First-principles data

1. indium nitride (InN), (10$\bar{1}$0) facet, d$_{slab}$ = 12.3 Å: DFT (LDA) (remark: doubtful: it includes the strain energy of another functional's geometry) surface energy 1.5 J/m2
2. Sr-Ca-Zn compound Sr$_4$CaZn [P4/mmm, no. 123], (110) facet, d$_{slab}$ = 11.1 Å: DFT-HSE06 (remark: doubtful: it includes the strain energy of another functional's geometry) surface energy 0.4 J/m2
3. Ti-Co-Al compound TiCoAl [P6$_3$/mmc, no. 194], (10$\bar{1}$0) facet, d$_{slab}$ = 7.2 Å: DFT-r2SCAN surface energy 2.5 J/m2
4. Y$_2$Sc$_2$CSb$_2$ [I4/mmm, no. 139], (100) facet, d$_{slab}$ = 8.9 Å: DFT-HSE06 (remark: doubtful: it includes the strain energy of another functional's geometry) surface energy 1.1 J/m2
5. La8AgCu2 [C2/m], (110) surface, 5.0 Å film: DFT-r2SCAN surface energy 0.8 J/m2
6. scandium nickel aluminum silicide (Sc$_3$NiAl$_3$Si$_2$) [P$\bar{6}$2m, no. 189], (10$\bar{1}$0) facet, d$_{slab}$ = 5.7 Å: DFT-PBEsol surface energy 1.6 J/m2
7. titanium ruthenium antimonide (Ti$_2$Ru$_3$Sb$_2$) [R3m, no. 160], (11$\bar{2}$0) facet, d$_{slab}$ = 8.7 Å: DFT-PBEsol surface energy 1.9 J/m2
8. YbGa2Al2 [I4/mmm], (100) surface, 6.2 Å film: DFT-HSE06 (remark: doubtful: it includes the strain energy of another functional's geometry) surface energy 1.0 J/m2
9. barium titanium vanadium oxide (BaTiV$_2$O$_8$) [P$\bar{3}$m1, no. 164], (10$\bar{1}$0) facet, d$_{slab}$ = 14.3 Å: DFT-HSE06 surface energy 1.2 J/m2
10. Fe-Co-Ni compound FeCo$_4$Ni$_7$ [P$\bar{1}$, no. 2], (001) facet, d$_{slab}$ = 12.0 Å: BEEF-vdW (remark: doubtful: it includes the strain energy of another functional's geometry) surface energy 2.1 J/m2
11. CsSnBi [P63mc], (10-10) surface, 11.9 Å film: DFT-PBEsol surface energy 0.4 J/m2
12. Sc$_2$RhGeSi [C2/m, no. 12], (010) facet, d$_{slab}$ = 8.0 Å: DFT-HSE06 (remark: doubtful: it includes the strain energy of another functional's geometry) surface energy 2.0 J/m2